DFT results

Crystal; Space group; Method; Remark; Formation energy per atom [eV/atom]
barium ruthenium oxide Ba3Ru2O7; #139; optB88-vdW; doubtful: it includes the strain energy of another functional's geometry; -2.24
ordered Ge0.25Si0.75O2; #5; DFT (PBE); doubtful: it includes the strain energy of another functional's geometry; -2.47